LDA run on BaGaSb (P3m1) finished: VRH shear modulus G = 23.50 GPa, VRH Young's modulus = 59.57 GPa, elastic stiffness coefficient c11 = 78.33 GPa, elastic stiffness coefficient c12 = 22.93 GPa, elastic stiffness coefficient c13 = 32.64 GPa, elastic stiffness coefficient c33 = 53.97 GPa
PET-MAD-S 1.6 (machine-learned potential) run on In7AsSb6 (R3m) finished: VRH shear modulus G = 21.45 GPa, VRH Young's modulus = 55.58 GPa, elastic stiffness coefficient c11 = 78.49 GPa, elastic stiffness coefficient c12 = 30.43 GPa, elastic stiffness coefficient c13 = 26.43 GPa, elastic stiffness coefficient c33 = 84.20 GPa
SevenNet-0 (machine-learned potential) run on MgHf3N (Pm-3m) finished: VRH shear modulus G = 62.12 GPa, VRH Young's modulus = 164.2 GPa, elastic stiffness coefficient c11 = 292.5 GPa, elastic stiffness coefficient c12 = 84.28 GPa, elastic stiffness coefficient c44 = 43.36 GPa, Voigt-Reuss-Hill Poisson ratio ν_VRH = 0.322
MACE-MPA-0+D3(BJ) (machine-learned potential) run on Mg3Al2O6 (R3m) finished: VRH shear modulus G = 44.50 GPa, VRH Young's modulus = 122.1 GPa, elastic stiffness coefficient c11 = 229.4 GPa, elastic stiffness coefficient c12 = 161.8 GPa, elastic stiffness coefficient c13 = 98.99 GPa, elastic stiffness coefficient c33 = 255.5 GPa
PET-OMAD-S (machine-learned potential) run on Zn3Cd2In2S8 (F222) finished: VRH shear modulus G = 21.71 GPa, VRH Young's modulus = 57.06 GPa, highest Γ-point phonon frequency of the simulation cell = 325.2 cm^-1, enthalpy of mixing ΔH_mix from the I-4m2 end members Zn5In2S8 and Cd5In2S8 = 6.320 meV atom⁻¹, Voigt-Reuss-Hill Poisson ratio ν_VRH = 0.314, polycrystalline longitudinal sound velocity = 4.244 km s⁻¹
EAM (force field) run on CoPt (Pmma) (remark: not the ground state) finished: VRH shear modulus G = 51.89 GPa, VRH Young's modulus = 144.5 GPa, highest Γ-point phonon frequency of the simulation cell = 258.3 cm^-1, Voigt-Reuss-Hill Poisson ratio ν_VRH = 0.393, polycrystalline longitudinal sound velocity = 4.210 km s⁻¹, transverse elastic wave velocity in the polycrystal = 1.769 km s⁻¹; vs lab value: CoPt (phase not stated): Young's modulus 196.13 GPa (tempered after quenching, partly ordered)
PBEsol run on barium hexafluoronickelate(IV) (R-3) finished: VRH shear modulus G = 12.48 GPa, VRH Young's modulus = 32.98 GPa, elastic stiffness coefficient c11 = 57.84 GPa, elastic stiffness coefficient c12 = 23.01 GPa, elastic stiffness coefficient c13 = 12.39 GPa
PBEsol run on NaLiBF5 (C2/c) finished: VRH shear modulus G = 16.87 GPa, VRH Young's modulus = 42.19 GPa, highest Γ-point phonon frequency of the simulation cell = 1060 cm^-1, Voigt-Reuss-Hill Poisson ratio ν_VRH = 0.250, polycrystalline longitudinal sound velocity = 4.589 km s⁻¹, transverse elastic wave velocity in the polycrystal = 2.649 km s⁻¹
MACE-MPA-0 (machine-learned potential) run on sodium triniobate (C2/c) finished: VRH shear modulus G = 48.57 GPa, VRH Young's modulus = 123.5 GPa, Voigt-Reuss-Hill Poisson ratio ν_VRH = 0.272, polycrystalline longitudinal sound velocity = 5.798 km s⁻¹, transverse elastic wave velocity in the polycrystal = 3.247 km s⁻¹, Debye characteristic temperature from elastic data = 458.7 K
PET-OMat-S+D3(BJ) (machine-learned potential) run on RbAgS (P63/mmc) finished: VRH shear modulus G = 19.77 GPa, VRH Young's modulus = 49.76 GPa, elastic stiffness coefficient c11 = 81.95 GPa, elastic stiffness coefficient c12 = 38.35 GPa, elastic stiffness coefficient c13 = 12.80 GPa, elastic stiffness coefficient c33 = 43.65 GPa
PBEsol run on ordered Hg0.75Zn0.25S0.75Te0.25 (Pm) finished: VRH shear modulus G = 17.49 GPa, VRH Young's modulus = 47.60 GPa, Voigt-Reuss-Hill Poisson ratio ν_VRH = 0.361, polycrystalline longitudinal sound velocity = 3.350 km s⁻¹, transverse elastic wave velocity in the polycrystal = 1.563 km s⁻¹, Debye characteristic temperature from elastic data = 177.3 K
PET-OMat-S (machine-learned potential) run on HfMoN2 (P312) finished: VRH shear modulus G = 150.0 GPa, VRH Young's modulus = 383.0 GPa, elastic stiffness coefficient c11 = 417.2 GPa, elastic stiffness coefficient c12 = 179.5 GPa, elastic stiffness coefficient c13 = 202.5 GPa, elastic stiffness coefficient c33 = 626.8 GPa
PET-MAD-S 1.6 (machine-learned potential) run on ordered Hf0.5Ti1.5Zr2N (Fmmm) finished: VRH shear modulus G = 62.92 GPa, VRH Young's modulus = 163.3 GPa, highest Γ-point phonon frequency of the simulation cell = 560.0 cm^-1, enthalpy of mixing ΔH_mix from the P4/mmm end members Hf2Zr2N and Ti2Zr2N = 0.265 meV atom⁻¹, Voigt-Reuss-Hill Poisson ratio ν_VRH = 0.298, polycrystalline longitudinal sound velocity = 5.571 km s⁻¹
PET-MAD-S 1.6 (machine-learned potential) run on ordered ZnSnBiP0.5As0.5 (P1) finished: VRH shear modulus G = 25.55 GPa, VRH Young's modulus = 65.18 GPa, highest Γ-point phonon frequency of the simulation cell = 309.5 cm^-1, enthalpy of mixing ΔH_mix from the C2 end members Zn2Sn2P3As and Zn2Sn2Bi3As = 23.29 meV atom⁻¹, Voigt-Reuss-Hill Poisson ratio ν_VRH = 0.276, polycrystalline longitudinal sound velocity = 3.579 km s⁻¹
SevenNet-l3i5 (machine-learned potential) run on Al3PBi2 (P3m1) finished: VRH shear modulus G = 15.10 GPa, VRH Young's modulus = 40.91 GPa, elastic stiffness coefficient c11 = 60.26 GPa, elastic stiffness coefficient c12 = 34.83 GPa, elastic stiffness coefficient c13 = 37.62 GPa, elastic stiffness coefficient c33 = 89.78 GPa
PBEsol run on ordered AgMgInTe0.5Se2.5 (P1) finished: VRH shear modulus G = 13.29 GPa, VRH Young's modulus = 36.53 GPa, Voigt-Reuss-Hill Poisson ratio ν_VRH = 0.374, polycrystalline longitudinal sound velocity = 3.627 km s⁻¹, transverse elastic wave velocity in the polycrystal = 1.624 km s⁻¹